Q: What does r²SCAN+U give for Na<sub>4</sub>Ni<sub>3</sub>O<sub>10</sub>Sb<sub>2</sub> (No. 12)?
A: The energy of formation is -1.70 eV/atom.

Task: estimate the r2SCAN result for BaRuZn3 (Pm-3m).
Answer: energy of formation -0.17 eV/atom

Task: estimate the r2SCAN result for Li2TcO3 (C2/c).
Answer: energy of formation -2.01 eV/atom

Task: estimate the r2SCAN result for CuPd<sub>8</sub>Si<sub>2</sub> (No. 71).
Answer: energy of formation -0.41 eV/atom